Calculated properties

formula & symmetry & system & functional & remark & result \\
\hline
S2 Se4 W3 & P$\bar{6}$m2, No. 187 & - & r2SCAN and r2SCAN+rVV10 & signs depend on the cell's orientation & ions' part of the Pockels coefficient (r22) -0.04 pm/V \\
Be1 C1 N2 & I$\bar{4}$2d, No. 122 & - & r²SCAN & - & rms displacement along one axis at 298 K (Be) 0.082 Å; rms displacement along one axis at 298 K (C) 0.075 Å; rms displacement along one axis at 298 K (N) 0.082 Å \\
Cu2 P2 Zr1 & P$\bar{3}$m1, No. 164 & free carriers (electrons) & HSE06+SOC & - & Seebeck coefficient at 600 K (doping 1e+18 per cm³) -4 μV/K; Seebeck coefficient at 600 K (doping 1e+19 per cm³) -4 μV/K; Seebeck coefficient at 600 K (doping 1e+20 per cm³) -5 μV/K; Seebeck coefficient at 600 K (doping 1e+21 per cm³) -10 μV/K \\
As2 Pt1 Si3 & P1, No. 1 & - & r²SCAN & signs depend on the cell's orientation & second-harmonic coefficient (d16) -117 pm/V; second-harmonic coefficient (d12) -76.0 pm/V; second-harmonic coefficient (d14) 66.6 pm/V; second-harmonic coefficient (d22) -46.1 pm/V; second-harmonic coefficient (d11) 34.5 pm/V; second-harmonic coefficient (d23) -31.5 pm/V \\